Calculated properties

MgZn7Se8 (F-43m), Ru on Zn's site, an ordered alloy, on the 4b site with 4 Se neighbours at a mean 2.47 Å; r2SCAN meta-GGA; Bader charge of the Ru atom (defect charge +2) 0.59 e; Bader charge of the Ru atom (defect charge +1) 0.57 e; Bader charge of the Ru atom (defect charge -1) 0.37 e
rock-salt PbSe (Fm-3m), interstitial Ru; r²SCAN+rVV10 (remark: this charge state isn't settled); Bader charge of the Ru atom (defect charge +3) 0.34 e; Bader charge of the Ru atom (defect charge +2) 0.27 e; Bader charge of the Ru atom (defect charge +1) 0.21 e